First-principles data

| formula | space group | system | functional | remark | result |
|---|---|---|---|---|---|
| ZnPbHg6Se8 | Pm | - | PBEsol | - | V/N 29 Å³/atom |
| C6H7N3O3 | P21/c, monoclinic | +0.8% biaxial strain in the (001) plane | HSE06+D3(BJ) | doubtful | directional harmonic mean hole mass ⟨1/mh*⟩⁻¹ 5.115 m_e |
| Y3SiN | Pm-3m, cubic | - | PET-OMat-S (machine-learned potential) | - | shear modulus (VRH average) 57.50 GPa; modulus of elasticity (Hill average) 142.7 GPa; c11 194.7 GPa; c12 40.57 GPa; c44 47.20 GPa; polycrystalline Poisson's ratio ν (Hill average) 0.241 |
| C8H26Al2N4 | P-1 | -1% biaxial strain in the (001) plane | r2SCAN+D3(BJ) | - | average electron effective mass 1.09 m_e |
| Ir6Al5Si | Cmmm | on the lattice of Co6Al5Si | TM | - | D(E) averaged from about 0.4 eV below to about 0.4 eV above EF 0.483 states/eV per atom |
| LaOH | F-43m, cubic | - | PBEsol+D3(BJ) | - | formation energy -2.3 eV/atom |
| Ni3AuSn2 | P63/mmc | - | PBEsol | - | V/N 16 Å³/atom |
| CaSrZr2O6 | I-42m | at 4 GPa | GLLB-SC | - | calculated direct band gap 6.965 eV |
| HfMo5 | Cmmm, orthorhombic | - | PBEsol | - | bulk modulus B0 243 GPa |
| MgAg2SiOSe3 | Cm, monoclinic | - | PBEsol | - | D(E) averaged from about 0.2 eV below to about 0.2 eV above EF 0.052 states/eV per atom |
| Al4NP2Sb | Amm2 | +3% shear strain between [010] and [001] | LAK | - | D(E) averaged from about 0.2 eV below to about 0.2 eV above EF 0.112 states/eV per atom |
| HP-clinoenstatite MgSiO3 | - | - | TASK | - | average electron effective mass 0.46 m_e |
| MgY2 | I4/mmm, tetragonal | +2.25% biaxial strain in the (100) plane | MEAM (force field) | - | total energy per atom referenced to zero strain 5.202 meV per atom; average of the two in-plane principal stresses (tension taken as positive) 1.270 GPa |
| LuCu4Al8 | I4/mmm | - | PBEsol+SOC | - | D(E) averaged from about 0.4 eV below to about 0.4 eV above EF 0.265 states/eV per atom |
| Mg3CdIr4Rh4Al4 | P-43m, cubic | - | LDA | doubtful: it includes the strain energy of another functional's geometry | formation energy -0.7 eV/atom |
| RbAgF6 | R-3, rhombohedral | - | HSE06 | doubtful: two programs disagree under PBEsol | calculated direct band gap 3.771 eV; directional harmonic mean hole mass ⟨1/mh*⟩⁻¹ 5.389 m_e |